According to HSE06, In5Sb3As2 (space group No. 5) has a volume of 32.2 Å³ per atom.
According to r2SCAN+D3(BJ)-ATM, Mg2Ga2S2Se3 (space group No. 164) has a theoretical electronic band gap of 1.21 eV.
According to PBEsol+DMFT, ZrNb2Si6 (space group No. 21) has a largest persistent d-electron local moment in the paramagnet of 0.035 Bohr magnetons, a largest instantaneous d-shell moment m_inst of 1.715 Bohr magnetons and a quasi-particle mass in units of the bare band mass of 1.045.
At the r2SCAN level, In4AsPBi2 (space group I-4) (-0.75% biaxial strain in the (001) plane) shows an out-of-plane strain ε_⊥ for the (001) orientation of 0.836 %.
According to r2SCAN, LaBiO2Br2 (space group P4mm) has a min. optical phonon freq. at Γ (imag. as negative) of 41.16 cm⁻¹, an orientation-averaged phonon thermal conductivity at 300 K of 2.108 W m⁻¹ K⁻¹, an in-plane (⊥ c) lattice thermal conductivity at 300 K of 2.894 W m⁻¹ K⁻¹, a lattice contribution to the c-axis thermal conductivity at 300 K of 0.537 W m⁻¹ K⁻¹ and an average κ_L at 300 K (isotopically pure) of 2.116 W m⁻¹ K⁻¹.
According to PBEsol, Zn5STe4 (space group No. 160) (shear strain of +1.12% between the [11-20] and [0001] directions) has a theoretical minimum direct band gap of 0.497 eV.
According to evGW@r2SCAN, In4AlPAs4 (space group No. 44) (P = 1.5 GPa) has a theoretical minimum direct band gap of 1.152 eV.
According to r2SCAN, Y2C3N6 (space group No. 12) (+2.4% equibiaxial strain in (001), other strain components zero) has an ε(0) of 11.6.
According to LDA, cubic ZrN (under uniaxial strain of +1.5% in the [111] direction) has an electronic density of states near the Fermi level (within about 0.2 eV) of 0.315 states/eV per atom, an average band velocity magnitude at E_F of 10.47 10⁵ m/s, an E(ε) − E(0) of 2.692 meV atom⁻¹ and a uniaxial stress (+ tensile, − compressive) of 5.043 GPa.
At the PET-OMat-S (machine-learned potential) level, TiIr2Ga (space group No. 225) (at the lattice parameters of MnIr2Ga) (remark: without LO-TO splitting) shows a highest Γ-point phonon frequency of 243 cm⁻¹.
At the PBEsol level, ScAsO4 (space group No. 60) shows a volume of 10.6 Å³ per atom.
According to PET-MAD-S 1.6 (machine-learned potential), HfPtSi (space group No. 216) has a formation energy of -1.09 eV/atom.